First-principles data

When CdInGaSe4 [P222, No. 16] is calculated with LDA, the hole effective mass (harmonic mean over directions) is 0.234 m0.
When LiGeSiN3 [Cm, No. 8] is calculated with PBE, the hole effective mass (harmonic mean over directions) is 1.997 m0, the shear modulus (VRH average) is 101.1 GPa, the Young's modulus (Voigt–Reuss–Hill average) is 244.2 GPa, the maximum zone-centre phonon frequency ω_max of the modelled cell is 1020 1/cm, the Poisson's ratio νH in the Hill approximation is 0.208 and the polycrystalline longitudinal sound velocity is 8.395 km/s.